Calculated properties

Crystal  System  Theory  Remark  Preferred charge state for a Fermi level at the Si valence-band edge [e]  Defect charge state with the Fermi level at the Si conduction band edge [e]
O vacancy near the interface of a ZrO<sub>2</sub> and SiO<sub>2</sub> bilayer on Si(001), ZrO<sub>2</sub> outermost  in amorphous ZrO<sub>2</sub>, 4.7 Å away from interface 3, which is the second interface between SiO<sub>2</sub> and ZrO<sub>2</sub>, with 3 bonds to Zr  DFT (r2SCAN)  one site in one model; shallow levels aren't counted  1  0.00
a Si vacancy near the interface of Si2N2O on Si(001)  7.8 Å into the Si from interface 1, at a site bonded to 4 Si  TASK  one site in one model; shallow levels aren't counted; a nearby site is lower; a lower state of another sort isn't counted  0.00  -2
near-interfacial V_O (H added) in SiO<sub>2</sub>/Si(001)  0.5 Å from interface 1 on the amorphous SiO<sub>2</sub> side  HISS  one site in one model; shallow levels aren't counted  1  -1
V_O–OH complex near the Si<sub>4</sub>O<sub>5</sub>N<sub>2</sub>/Si(001) interface  0.3 Å from interface 1 on the amorphous Si<sub>4</sub>O<sub>5</sub>N<sub>2</sub> side  TASK  one site in one model; shallow levels aren't counted; a lower structure may be missing; its depth differs with its charge  0.00  -1